underdense amorphous InGaZnO4 of density 5.53 g/cm³, O atom (neighbours Ga at 1.80 Å (which has 3 O), Zn at 2.20 Å (5 O), In at 2.22 Å (5 O), In at 2.40 Å (6 O); 2.51 Å from the defect) at an O vacancy (charge +2; the missing O was bonded to 2 In, 1 Ga and 1 Zn; nearest metals Ga at 2.2 Å, In at 2.3 Å, In at 2.6 Å, Zn at 3.7 Å and Zn at 3.7 Å) by r2SCAN ΔSCF (remark: not checked against measurements; a learned potential made the glass; includes a lasting rearrangement of the glass; without the cell's charged background, about 0.2 eV higher per unit of positive charge) => oxygen 1s core-level binding energy minus its mean value in the film without defects 0.62 eV